Simulation summary

formula; space group; case; theory; effective plasma frequency ωp from the DMFT optical spectral weight below 0.5 eV [eV]
DyMnFe; Imma; double counting: fixed, bands: r2scan, kelvin: 600, wavelength: 5000; r2SCAN+DMFT at 600 K with a fixed double counting, paramagnetic, from the conductivity under 0.5 eV; 4.10